Calculated properties

## CuInNO [Pmc21]
MACE-MPA-0 (machine-learned potential) results
bulk modulus: 97 GPa

## CaMn2Sn2 [I4/mmm]
PET-OMat-S (machine-learned potential) results
bulk modulus: 38 GPa

## RuAl5 [P-62m]
HISS results
bulk modulus: 140 GPa

## NiPdO2 [I4122]
PET-OMAD-S (machine-learned potential) results
bulk modulus: 183 GPa

## CaZn3Ga [I4mm]
PET-OMat-S (machine-learned potential) results
bulk modulus: 56 GPa

## antiperovskite Sc3SnC
r²SCAN results
bulk modulus: 107 GPa

## LaHfSbO6 [P312]
GGA-PBEsol results
bulk modulus: 136 GPa

## MgCdZn2O4 [R3m]
GGA-PBEsol results
bulk modulus: 124 GPa

## RbMoTeO6 [P312]
GGA-PBEsol results
bulk modulus: 48 GPa

## Ta6GeSi2 [P-62m]
PET-OMat-S (machine-learned potential) results
bulk modulus: 198 GPa

## CaNi3ZnAl [P2/m]
HISS results
bulk modulus: 107 GPa

## CsRbNa2Zr2O6 [Amm2]
GGA-PBEsol results
bulk modulus: 56 GPa

## ScZnPO [R-3m]
MACE-MPA-0+D3(BJ) (machine-learned potential) results
bulk modulus: 121 GPa

## Ba2CaSe3 [P-3m1]
PET-OMat-S (machine-learned potential) results
bulk modulus: 39 GPa

## BaPb2MgO [P4/mmm]
HSE results
bulk modulus: 45 GPa

## MgHg3O4 [P-43m]
GAM results
remark: doubtful: the cell is unstable against strain in DFT
bulk modulus: 81 GPa